Formula	Symmetry	System	Functional	Remark	Hydrostatic strain-induced shift in formation energy for charge state q = +2 at ΔV/V = +1.5%, with EF at the valence band maximum [meV]	Formation enthalpy change of the defect in charge state +2 with +2% equibiaxial strain in the (001) plane, Fermi energy at the valence-band edge [meV]	Change in defect formation energy at +1% strain under uniaxial stress along [100] for charge state +2, most favorable orientation, Fermi level at the VBM [meV]
anatase TiO2	I41/amd	N on O's site next to N on O's site, in its lowest form at each charge	HSE06	an unsure charge correction; not checked against measurements	-230	-213	-125